{"compound": "solid OsOF5", "system": "molecular crystal, space group Pna21, 4 formula units per primitive cell", "method": "r2SCAN+rVV10//rev-vdW-DF2", "remark": "the same calculation in rev-vdW-DF2 missed its lab check on differences between like compounds; melting and decomposition are ignored", "log10 of the vapor pressure in Pa (-125 °C)": -7.4, "log10 of the vapor pressure in Pa (-75 °C)": -1.9, "log10 of the vapor pressure in Pa (-25 °C)": 1.3, "log10 of the vapor pressure in Pa (25 °C)": 3.4, "sublimation temperature at a vapor pressure of 1 Torr [K]": 265}